Computed values

[r2SCAN+rVV10] isolated B adatom on Ta(100): adatom–Ta bond length (shortest) at the lowest-barrier diffusion transition state = 2.12 angstrom, height above the topmost atom of the clean surface at the saddle point of the lowest-barrier hop = 0.34 angstrom, q_Bader at the saddle point of the easiest hop = -1.31 e, abs(ms) of the adatom from Hirshfeld partitioning, saddle point of the lowest-barrier hop = 0.00 μB
[r2SCAN+rVV10] W/Ir(111) (single adatom, 1.5% biaxial tensile strain) (remark: not checked against measurements): ΔE_hop, easy direction = 0.679 eV
[r2SCAN ΔSCF] α-SnO [P4/nmm], F on O's site next to In on Sn's site, charge 0, atom: O with 3 Sn at 2.16 to 2.23 Å, 1 In at 2.41 Å and 1 F at 2.70 Å, 2.4 Å from the defect (remark: such values missed their lab check): O 1s core-level shift relative to the perfect crystal = -0.20 eV, O 1s BE shift due to initial-state effects, relative to the perfect lattice = -0.18 eV, final-state term of the O 1s CLS (referenced to the defect-free bulk) = -0.02 eV
[r2SCAN] amorphous oxide of In and Ga in the atomic ratio 2:1, In atom (neighbours O at 2.04, 2.13, 2.24, 2.27 and 2.30 Å; H at 1.84 Å; nearest metal In at 3.18 Å; 1.84 Å from the defect) at interstitial H (charge -1; as H on metal; nearest metals In at 1.8 Å, In at 2.0 Å, Ga at 2.7 Å, In at 3.5 Å and In at 3.6 Å) (remark: not checked against measurements; a learned potential made the glass; usually not the lowest form at this charge; includes a lasting rearrangement of the glass; without the cell's charged background, about 0.2 eV higher per unit of positive charge; with the core hole its sign may differ): ΔEB(In 1s, initial state) with respect to the pristine-film In average = -0.06 eV, initial-state In 1s core-level binding energy shift relative to the same atom in the defect-free structure = -0.09 eV
[r2SCAN ΔSCF on r2SCAN+rVV10 geometries] clean Ge(100)-p(2×2) with buckled dimers, Cl atom (bonded to Ta; Cl-Ta 2.26 Å) of intact adsorbed TaCl5, at a coverage of 0.78/nm² (remark: not checked against measurements; less sure, as electrons probably drifted into a level that the hole pulls down): EB(Cl 2p3/2) minus mean EB of the 5 Cl bonded to Ta in gaseous TaCl5 = -1.65 eV, ΔBE_final(Cl 2p3/2) vs. Cl bonded to Ta in gas-phase TaCl5, averaged over 5 atoms of this kind = -1.72 eV
[r2SCAN] amorphous In-Ga-Zn oxide (In:Ga:Zn = 3:2:1), In atom (bonded to 5 O; to 6 O without the defect; 2.37 Å from the defect) at an O vacancy (charge +2; the missing O was bonded to 3 In and 1 Ga; nearest metals In at 2.3 Å, In at 2.4 Å, Ga at 2.4 Å, In at 2.5 Å and Ga at 3.7 Å) (remark: not checked against measurements; a learned potential made the glass; without the cell's charged background, about 0.2 eV higher per unit of positive charge; with the core hole its sign may differ): ΔEB(In 1s, initial state) with respect to the pristine-film In average = 0.36 eV, initial-state In 1s core-level binding energy shift relative to the same atom in the defect-free structure = 0.57 eV
[r2SCAN with semicore states] amorphous In2O3, In atom (bonded to 5 O at 2.03 to 2.21 Å), defect-free, quenched sample 7 (remark: such values missed their lab check, which had only other elements; a learned potential made the glass): ¹¹⁵In quadrupolar coupling constant C_Q = -196 MHz
[r2SCAN+rVV10//rev-vdW-DF2] reaction Ru(C6H6)(chd)(g) + 8 H2(g) → Ru(s) + C6H6(g) + 6 CH4(g), chd: 1,3-cyclohexadiene (remark: this method missed its lab check, putting depositions too far uphill): electronic energy of reaction = -8.15 eV, reaction free energy at 200 °C with each gas at 1 bar = -6.33 eV, reaction free energy at 300 °C with each gas at 1 bar = -6.19 eV, reaction free energy at 400 °C with each gas at 1 bar = -6.02 eV
[rev-vdW-DF2] isolated V adatom on Cl-passivated Si(111) with one Cl per top-layer Si atom (remark: the same calculation in r2SCAN+rVV10 missed its lab check on metal adatoms; the adatom is metastable, as it's lower once it enters or rearranges the surface): adatom binding energy relative to the free atom (negative = bound) = -3.142 eV
[PBEsol] scandium-doped tetragonal HfO2 (space group P42/nmc) with Sc on 6.25% of its cation sites and compensating vacancies on 1.56% of its O sites, Hf30Sc2O63 SQS supercell, one configuration, matched to the polar phase's (111) plane at -2% biaxial strain, own lowest-energy orientation (remark: the same calculation in r2SCAN+rVV10 missed its lab check; the tetragonal cell is distorted, and is tetragonal only on average): energy relative to the polar orthorhombic Pca2_1 film = 20.6 meV per formula unit
[PBE0-D3(BJ) on r2SCAN+rVV10 geometries] densified a-SiO2, reaction Si-O + H2 → Si-H + H-O of one molecule with one Si-O bond, attack at the Si of one SiO4 unit, 1.62 Å bond taken as typical, leaving O shared by 2 Si with a bridging angle of 137° (remark: barely checked against measurements; the glass is a bond-switching model; probably about 0.2 eV too low, to judge by coupled cluster on molecules): E(TS) − E(free molecule) − E(empty glass) = 2.70 eV, barrier to reaction from the molecule's energetically most favourable state beside the bond = 2.29 eV
[LAK with a full core hole on r2SCAN geometries] amorphous In-Ga-Zn oxide (In:Ga:Zn = 4:1:1), O atom (neighbours In at 2.07 Å (which has 5 O), In at 2.14 Å (4 O), In at 2.20 Å (6 O); 2.36 Å from the defect) at an O vacancy (charge +2; the missing O was bonded to 4 In; nearest metals In at 2.2 Å, In at 2.5 Å, In at 2.5 Å, In at 2.6 Å and In at 3.1 Å), 1 eV broadening, energy scale calibrated to ZnO's measured peak (remark: not checked against measurements; a learned potential made the glass): O K-edge XANES peak height (absolute cross section, peak 1 of 4) = 1.04 Mb, σ_abs at O K-edge peak 2 of 4 = 0.58 Mb, oxygen K-edge X-ray absorption cross section at peak 3 of 4 = 0.73 Mb, absolute height of the 4th of 4 oxygen K-edge XAS peaks = 0.48 Mb
[RPBE on r2SCAN geometries] NbN [P-6m2], Rh migration by the interstitial mechanism (remark: not checked against measurements): Em in the (001) plane = 2.00 eV, barrier to long-range 3D migration = 2.68 eV, highest saddle-point energy along the Rh diffusion path relative to bulk Rh = 11.56 eV
[r2SCAN on HSE06 geometries] monoclinic HfO2 [P21/c], W on Hf's site next to interstitial O, charge -1, spin 1/2, about C1 symmetry, nucleus: O with 1 W at 2.05 Å, 2 Hf at 2.06 to 2.09 Å and 1 O at 2.33 Å, 2.05 Å from the atom with the most spin (remark: the sign means little, as η is near 1): ¹⁷O quadrupolar coupling constant CQ = 3.52 MHz
[r2SCAN] amorphous In-Ga oxide (In:Ga = 1:2), O atom (bonded to 2 In and 2 Ga; 3.34 Å from the defect) at interstitial H (charge -1; as a hydroxyl; nearest metals Ga at 2.3 Å, In at 2.5 Å, In at 2.5 Å, In at 2.8 Å and Ga at 3.1 Å) (remark: not checked against measurements; a learned potential made the glass; metals trap two of the electrons, and in HSE06 such forms are almost never as stable as charge +1; includes a lasting rearrangement of the glass; without the cell's charged background, about 0.2 eV higher per unit of positive charge; with the core hole its sign may differ): ΔEB(O 1s, initial state) with respect to the pristine-film O average = 0.33 eV, initial-state O 1s core-level binding energy shift relative to the same atom in the defect-free structure = -0.04 eV
[HSE06//r2SCAN+rVV10] initially clean GaN(10-10) after adsorption of 8.1 F atoms per nm², reaction 1/2 F2(g) → F(surface), 0.99 nm² supercell (remark: not checked against measurements; a rebuilt layer, which a real surface needn't reach): cumulative average reaction energy up to this coverage, starting from zero = -3.44 eV, interval-averaged reaction energy (coverage from 6.1/nm² to the current coverage) = -3.98 eV